formula  symmetry  system  theory  remark  isotropic hyperfine parameter A_iso of chlorine-35 [MHz]  anisotropic ³⁵Cl hyperfine parameter b (A∥ = a + 2b) [MHz]
c-Si  -  Cl_Si, charge +2, spin 1/2, about C2v symmetry, nucleus: Cl with 2 Si at 2.39 to 2.47 Å, part of the defect, 2.97 Å from the atom with the most spin  r²SCAN on HSE06 geometries  the isotropic part lacks core polarization; in a test radical the isotropic part was over 25% off the all-electron value  249  -1.60
alpha-Al2O3  -  Cl_O-V_Al pair, charge -1, spin 1/2, about C1 symmetry, nucleus: Cl with 3 Al at 2.18 to 2.37 Å, part of the defect, 2.63 Å from the atom with the most spin  PBEsol on HSE06 geometries  the isotropic part lacks core polarization; in a test radical the isotropic part was over 25% off the all-electron value  59.8  18.1
4H-SiC  #186  Cl_C, 4H polytype, charge +2, spin 1/2, on the hexagonal site of C, about Cs symmetry, nucleus: Cl with 4 Si at 2.26 to 2.50 Å, part of the defect, 2.5 Å from the atom with the most spin  r²SCAN on HSE06 geometries  the isotropic part lacks core polarization; in a test radical the isotropic part was over 25% off the all-electron value  64.2  1.72